Calculated properties

intermetallic Ru$_4$Ir$_5$ (I4/mmm) by r2SCAN+rVV10 -> D(E) averaged from about 0.2 eV below to about 0.2 eV above E$_F$ 0.854 states/eV per atom